1. Mo2NbSe4Te2, neutral Mo monovacancy (next to 6 Se) in a sheet, 27-atom cell, from the pure elements: WC (remark: doubtful: it includes the strain energy of another functional's geometry) formation energy E_f 4.38 eV
2. Sc5Ag4In (space group P4/mmm), neutral Sc vacancy (site 3 of 3), 40-atom cell, from the pure elements: r2SCAN+D3(BJ) (remark: doubtful: it includes the strain energy of another functional's geometry) formation energy E_f 1.87 eV